Calculated properties

crystal	case	method	remark	segregation energy relative to the equivalent site in bulk RuAl (negative if bound), most stable site [eV]
Mg substituting for Ru at the Σ5 (310)[001] symmetric tilt grain boundary in CsCl-type RuAl	1.18 solute atoms per nm²	DFT (r2SCAN)	not checked against measurements	-1.07